DFT results

Pd$_{3}$Mn$_{2}$S$_{6}$ [R$\bar{3}$m, #166]; r²SCAN; maximum local moment m$_{max}$ 3.85 μB; saturation magnetic polarisation J$_{s}$ 0.40 T; absolute value of the spin polarization at E$_{F}$ 100 %; ferromagnetic stabilization energy relative to the lowest competing magnetic order 135 meV per magnetic atom
Au$_{5}$Pt$_{4}$P [P$\bar{3}$m1, #164]; r²SCAN; density ρ 18.31 g/cm3; signed distance to the hull of all other phases (positive above) 140 meV atom⁻¹; cohesive energy per atom 4.34 eV per atom; electronic density of states at the Fermi level N(E$_{F}$) 0.42 per eV per atom
Cu$_{2}$RhTi$_{2}$Ge$_{2}$Si$_{2}$ [P2$_{1}$2$_{1}$2$_{1}$, #19], non-spin-polarized; r²SCAN; V/N 14.3 Å3/atom
InCd$_{2}$LiTe$_{4}$ [I$\bar{4}$, #82]; HSE; E$_{form}$ -0.68 eV per atom
AlGa$_{4}$Fe [I4/mcm, #140]; r²SCAN; E$_{form}$ -0.05 eV per atom
Zn$_{2}$IrSb [P4$_{1}$2$_{1}$2, #92]; r2SCAN+rVV10; V/N 18.1 Å3/atom
WRe2C2 [P63/mmc], (10-15) surface; r²SCAN; surface energy γ 3.97 J/m²
RuFeMg [Imma, #74]; r²SCAN; total magnetic moment per atom 0.00 μB per atom
Li4Cu9AlAs2Cl2 [P4mm]; r²SCAN; shear modulus μ 36 GPa; Young's modulus E 92 GPa
BeGeW$_{2}$Te$_{6}$ [P$\bar{1}$, #2]; r2SCAN+rVV10; E$_{form}$ -0.14 eV per atom
tantalum dinitride (TaN$_{2}$) [C2/m, #12], non-spin-polarized; r²SCAN; density ρ 7.61 g/cm3; cohesive energy per atom 6.87 eV per atom
In$_{2}$CuGeO$_{6}$ [Pnma, #62]; r²SCAN; maximum local moment m$_{max}$ 0.66 μB; saturation magnetic polarisation J$_{s}$ 0.00 T; ferromagnetic stabilization energy relative to the lowest competing magnetic order -9 meV per magnetic atom
CaY2C4 [P21/m]; the learned potential PET-MAD, at its own relaxed structure and not DFT's; equilibrium volume predicted by a machine-learned interatomic potential 15.02 Å3/atom; E$_{f}$ (MLIP energies, MLIP-relaxed geometries) -0.389 eV per atom; MLIP energy above competing phases (MLIP-relaxed structures) 26 meV atom⁻¹
In2RuMoSe6 [P-1]; r2SCAN+rVV10; density ρ 5.91 g/cm3; signed distance to the hull of all other phases (positive above) 121 meV atom⁻¹; cohesive energy per atom 3.95 eV per atom; electronic density of states at the Fermi level N(E$_{F}$) 0.18 per eV per atom
Ti$_{2}$HfSe$_{4}$ [Pnnm, #58]; r2SCAN+rVV10; V/N 20.3 Å3/atom
Fe$_{3}$CuLiSe$_{4}$ [P$\bar{4}$3m, #215]; r²SCAN; V/N 21.2 Å3/atom
YMnCoSi2 [P4/nmm], (001) surface; r²SCAN; surface energy γ 1.85 J/m²
Rb$_{2}$CrCl$_{5}$·H$_{2}$O [Pnma, #62]; r2SCAN+U (remark: not an altermagnet, but too close in energy to one to be ranked); degree of spin polarisation of a current flowing in the best direction 0.00 %; max. AM spin splitting 0.00 eV; mean altermagnetic spin-splitting energy ⟨ΔE⟩ 0.000 eV
Y2Sc2ZrP3 [P21/m]; r2SCAN+rVV10; density ρ 4.49 g/cm3; signed distance to the hull of all other phases (positive above) 171 meV atom⁻¹; cohesive energy per atom 5.45 eV per atom; electronic density of states at the Fermi level N(E$_{F}$) 0.58 per eV per atom
MgCoPdO3 [C2/m]; r2SCAN+U; E$_{form}$ -1.44 eV per atom
Tc$_{3}$Bi$_{4}$O$_{12}$ [Aea2, #41]; HSE; total magnetic moment per atom 0.00 μB per atom
aluminium oxyfluoride (AlOF) [Pmn2$_{1}$, #31]; r²SCAN; E$_{form}$ -3.47 eV per atom
Ba2SrFeN3 [R-3]; r²SCAN; theoretical minimum vertical gap between the valence and conduction bands 0.21 eV
Ir$_{3}$B (0001) [R$\bar{3}$c, #167]; r²SCAN; E$_{vac}$ − E$_{F}$ 5.66 eV
Ni$_{3}$NbP$_{3}$ [Cmcm, #63]; r2SCAN+rVV10; V/N 12.4 Å3/atom
molybdenum dioxide (MoO$_{2}$) [I4$_{1}$/amd, #141]; r2SCAN+U; density ρ 5.47 g/cm3; signed distance to the hull of all other phases (positive above) 146 meV atom⁻¹; electronic density of states at the Fermi level N(E$_{F}$) 0.17 per eV per atom; vs lab value: MoO2 (monoclinic, P21/c): density 6.34 g/cm³
PtO(OH)2 [P212121]; r²SCAN (remark: the magnetic order is undecided); maximum local moment m$_{max}$ 0.16 μB; saturation magnetic polarisation J$_{s}$ 0.09 T
Ni$_{2}$ZnGeO$_{5}$ [Imma, #74]; r2SCAN+U; V/N 10.0 Å3/atom
Sc$_{4}$Si [Fm$\bar{3}$m, #225]; r²SCAN; E$_{form}$ -0.33 eV per atom
Hf$_{3}$CrN$_{5}$ [C2/m, #12]; r²SCAN; maximum local moment m$_{max}$ 2.35 μB; saturation magnetic polarisation J$_{s}$ 0.00 T; ferromagnetic stabilization energy relative to the lowest competing magnetic order -99 meV per magnetic atom
YBeBO$_{5}$H$_{2}$ [P2$_{1}$, #4]; r2SCAN+rVV10; density ρ 3.86 g/cm3; signed distance to the hull of all other phases (positive above) 108 meV atom⁻¹; cohesive energy per atom 5.88 eV per atom
BiSb$_{2}$S$_{5}$ [R$\bar{3}$m, #166]; r2SCAN+rVV10; V/N 26.7 Å3/atom